When WN in P63mc is calculated with PET-OMat-S (machine-learned potential), the energy relative to the Cm structure is 250.5 meV/atom.